Simulation summary

crystal & symmetry & case & theory & result \\
\hline
LuCu$_2$O$_4$ & I4$_1$/a, no. 88 & neutral interstitial F atom, 28-atom cell & AM05 & density of states within about 0.4 eV of the Fermi level 0.381 states/eV per atom; spin polarisation near the Fermi level 1.37 %; net spin moment of the cell 0.244 μB; largest spin moment on one atom 0.036 μB \\
Nb$_4$N$_5$ & I4/m, no. 87 & - & r2SCAN & density of states within about 0.4 eV of the Fermi level 0.223 states/eV per atom \\